Simulation summary

At the r2SCAN, harmonic level, Ga₆PbSi₄ (R3̄c, no. 167) shows a frequency of the lowest-lying optic mode at the Brillouin-zone centre (r²SCAN, imaginary taken as negative) of -114 cm⁻¹, a highest zone-centre mode frequency from r²SCAN, neglecting LO–TO splitting of 367 cm⁻¹, a r2SCAN frequency of the softest cell-doubling mode (imaginary shown as negative) of -115 cm⁻¹, a r2SCAN imaginary soft-mode frequency (most negative value, 0 if none) of -115 cm⁻¹ and a highest frequency in the r²SCAN phonon dispersion of 367 cm⁻¹.
At the r2SCAN, harmonic level, CsCl-type LiPd shows a frequency of the lowest-lying optic mode at the Brillouin-zone centre (r²SCAN, imaginary taken as negative) of 376 cm⁻¹, a highest zone-centre mode frequency from r²SCAN, neglecting LO–TO splitting of 376 cm⁻¹, a r2SCAN frequency of the softest cell-doubling mode (imaginary shown as negative) of 84 cm⁻¹, a r2SCAN imaginary soft-mode frequency (most negative value, 0 if none) of 0 cm⁻¹, a highest frequency in the r²SCAN phonon dispersion of 446 cm⁻¹ and a r2SCAN phonon frequency averaged over all modes of 243 cm⁻¹.
At the harmonic phonons (r2SCAN, with PBEsol's Born charges) level, LiCuF₄ (Cmmm, no. 65) shows a frequency of the lowest-lying optic mode at the Brillouin-zone centre (r²SCAN, imaginary taken as negative) of 68 cm⁻¹, a highest zone-centre mode frequency from r²SCAN, neglecting LO–TO splitting of 534 cm⁻¹, a r2SCAN frequency of the softest cell-doubling mode (imaginary shown as negative) of 66 cm⁻¹, a r2SCAN imaginary soft-mode frequency (most negative value, 0 if none) of 0 cm⁻¹, a highest frequency in the r²SCAN phonon dispersion of 599 cm⁻¹ and a r2SCAN phonon frequency averaged over all modes of 313 cm⁻¹.
According to r2SCAN, harmonic, CaNiN (P4/mmm) (at: M) has a frequency of the lowest-lying optic mode at the Brillouin-zone centre (r²SCAN, imaginary taken as negative) of 170 cm⁻¹, a highest zone-centre mode frequency from r²SCAN, neglecting LO–TO splitting of 875 cm⁻¹, a r2SCAN frequency of the softest cell-doubling mode (imaginary shown as negative) of 105 cm⁻¹, a r2SCAN imaginary soft-mode frequency (most negative value, 0 if none) of 0 cm⁻¹, a highest frequency in the r²SCAN phonon dispersion of 900 cm⁻¹ and a r2SCAN phonon frequency averaged over all modes of 317 cm⁻¹.
At the r2SCAN+rVV10, harmonic level, GeIr₂Se₃ (P2₁, no. 4) (element: Ge) shows a frequency of the lowest-lying optic mode at the Brillouin-zone centre (r²SCAN, imaginary taken as negative) of 111 cm⁻¹, a highest zone-centre mode frequency from r²SCAN, neglecting LO–TO splitting of 273 cm⁻¹, a r2SCAN frequency of the softest cell-doubling mode (imaginary shown as negative) of 71 cm⁻¹, a r2SCAN imaginary soft-mode frequency (most negative value, 0 if none) of 0 cm⁻¹, a highest frequency in the r²SCAN phonon dispersion of 279 cm⁻¹ and a r2SCAN phonon frequency averaged over all modes of 191 cm⁻¹.
According to r2SCAN+rVV10, harmonic, Ti2O3(C2O4) (C2/m) has a frequency of the lowest-lying optic mode at the Brillouin-zone centre (r²SCAN, imaginary taken as negative) of 145 cm⁻¹, a highest zone-centre mode frequency from r²SCAN, neglecting LO–TO splitting of 1705 cm⁻¹, a r2SCAN frequency of the softest cell-doubling mode (imaginary shown as negative) of 32 cm⁻¹, a r2SCAN imaginary soft-mode frequency (most negative value, 0 if none) of 0 cm⁻¹, a highest frequency in the r²SCAN phonon dispersion of 1797 cm⁻¹ and a r2SCAN phonon frequency averaged over all modes of 545 cm⁻¹.
According to r2SCAN, harmonic, LaLu₅Ru₂Rh₂ (P4/mmm, no. 123) (element: La) has a frequency of the lowest-lying optic mode at the Brillouin-zone centre (r²SCAN, imaginary taken as negative) of 30 cm⁻¹, a highest zone-centre mode frequency from r²SCAN, neglecting LO–TO splitting of 171 cm⁻¹, a r2SCAN frequency of the softest cell-doubling mode (imaginary shown as negative) of -48 cm⁻¹, a r2SCAN imaginary soft-mode frequency (most negative value, 0 if none) of -48 cm⁻¹ and a highest frequency in the r²SCAN phonon dispersion of 177 cm⁻¹.
According to r2SCAN, harmonic, tolovkite (IrSbS) (P2₁3, no. 198) (element: Sb) has a frequency of the lowest-lying optic mode at the Brillouin-zone centre (r²SCAN, imaginary taken as negative) of 110 cm⁻¹, a highest zone-centre mode frequency from r²SCAN, neglecting LO–TO splitting of 358 cm⁻¹, a r2SCAN frequency of the softest cell-doubling mode (imaginary shown as negative) of 72 cm⁻¹, a r2SCAN imaginary soft-mode frequency (most negative value, 0 if none) of 0 cm⁻¹, a highest frequency in the r²SCAN phonon dispersion of 359 cm⁻¹ and a r2SCAN phonon frequency averaged over all modes of 212 cm⁻¹.
At the r2SCAN, harmonic level, half-Heusler TiIrSb (element: Sb) shows a frequency of the lowest-lying optic mode at the Brillouin-zone centre (r²SCAN, imaginary taken as negative) of 192 cm⁻¹, a highest zone-centre mode frequency from r²SCAN, neglecting LO–TO splitting of 229 cm⁻¹, a r2SCAN frequency of the softest cell-doubling mode (imaginary shown as negative) of 89 cm⁻¹, a r2SCAN imaginary soft-mode frequency (most negative value, 0 if none) of 0 cm⁻¹, a highest frequency in the r²SCAN phonon dispersion of 288 cm⁻¹ and a r2SCAN phonon frequency averaged over all modes of 181 cm⁻¹.
At the r2SCAN, harmonic level, MgZrGe (Pnma) (element: Ge) shows a frequency of the lowest-lying optic mode at the Brillouin-zone centre (r²SCAN, imaginary taken as negative) of 107 cm⁻¹, a highest zone-centre mode frequency from r²SCAN, neglecting LO–TO splitting of 322 cm⁻¹, a r2SCAN frequency of the softest cell-doubling mode (imaginary shown as negative) of 65 cm⁻¹, a r2SCAN imaginary soft-mode frequency (most negative value, 0 if none) of 0 cm⁻¹, a highest frequency in the r²SCAN phonon dispersion of 323 cm⁻¹ and a r2SCAN phonon frequency averaged over all modes of 193 cm⁻¹.
According to r2SCAN, harmonic, Li4Ti11B6O12 (P321) has a frequency of the lowest-lying optic mode at the Brillouin-zone centre (r²SCAN, imaginary taken as negative) of 117 cm⁻¹, a highest zone-centre mode frequency from r²SCAN, neglecting LO–TO splitting of 1052 cm⁻¹, a r2SCAN frequency of the softest cell-doubling mode (imaginary shown as negative) of 64 cm⁻¹, a r2SCAN imaginary soft-mode frequency (most negative value, 0 if none) of 0 cm⁻¹, a highest frequency in the r²SCAN phonon dispersion of 1052 cm⁻¹ and a r2SCAN phonon frequency averaged over all modes of 437 cm⁻¹.
At the r2SCAN, harmonic level, RbNaMg₂F₆ (R3, no. 146) (element: Na) shows a frequency of the lowest-lying optic mode at the Brillouin-zone centre (r²SCAN, imaginary taken as negative) of 60 cm⁻¹, a highest zone-centre mode frequency from r²SCAN, neglecting LO–TO splitting of 496 cm⁻¹, a r2SCAN frequency of the softest cell-doubling mode (imaginary shown as negative) of 61 cm⁻¹, a r2SCAN imaginary soft-mode frequency (most negative value, 0 if none) of 0 cm⁻¹, a highest frequency in the r²SCAN phonon dispersion of 556 cm⁻¹ and a r2SCAN phonon frequency averaged over all modes of 256 cm⁻¹.
According to r2SCAN, harmonic, BaAc2PtO5 (P4/mbm) (element: Ba) has a frequency of the lowest-lying optic mode at the Brillouin-zone centre (r²SCAN, imaginary taken as negative) of 55 cm⁻¹, a highest zone-centre mode frequency from r²SCAN, neglecting LO–TO splitting of 673 cm⁻¹, a r2SCAN frequency of the softest cell-doubling mode (imaginary shown as negative) of 23 cm⁻¹, a r2SCAN imaginary soft-mode frequency (most negative value, 0 if none) of 0 cm⁻¹, a highest frequency in the r²SCAN phonon dispersion of 674 cm⁻¹ and a r2SCAN phonon frequency averaged over all modes of 242 cm⁻¹.
At the r2SCAN, harmonic level, Ba2ScSbO6 (Fm-3m) (element: Sb) shows a frequency of the lowest-lying optic mode at the Brillouin-zone centre (r²SCAN, imaginary taken as negative) of 120 cm⁻¹, a highest zone-centre mode frequency from r²SCAN, neglecting LO–TO splitting of 748 cm⁻¹, a r2SCAN frequency of the softest cell-doubling mode (imaginary shown as negative) of 96 cm⁻¹, a r2SCAN imaginary soft-mode frequency (most negative value, 0 if none) of 0 cm⁻¹, a highest frequency in the r²SCAN phonon dispersion of 748 cm⁻¹ and a r2SCAN phonon frequency averaged over all modes of 312 cm⁻¹.
At the r2SCAN+rVV10, harmonic level, KIrTe2 (P-3m1) (element: Te) shows a frequency of the lowest-lying optic mode at the Brillouin-zone centre (r²SCAN, imaginary taken as negative) of 98 cm⁻¹, a highest zone-centre mode frequency from r²SCAN, neglecting LO–TO splitting of 183 cm⁻¹, a r2SCAN frequency of the softest cell-doubling mode (imaginary shown as negative) of 29 cm⁻¹, a r2SCAN imaginary soft-mode frequency (most negative value, 0 if none) of 0 cm⁻¹, a highest frequency in the r²SCAN phonon dispersion of 186 cm⁻¹ and a r2SCAN phonon frequency averaged over all modes of 131 cm⁻¹.
At the r2SCAN, harmonic level, Li₄Hf₁₆Pd₁₇Sn₁₇ (I4̄, no. 82) (element: Sn) shows a frequency of the lowest-lying optic mode at the Brillouin-zone centre (r²SCAN, imaginary taken as negative) of 59 cm⁻¹, a highest zone-centre mode frequency from r²SCAN, neglecting LO–TO splitting of 460 cm⁻¹, a r2SCAN frequency of the softest cell-doubling mode (imaginary shown as negative) of 31 cm⁻¹, a r2SCAN imaginary soft-mode frequency (most negative value, 0 if none) of 0 cm⁻¹, a highest frequency in the r²SCAN phonon dispersion of 462 cm⁻¹ and a r2SCAN phonon frequency averaged over all modes of 154 cm⁻¹.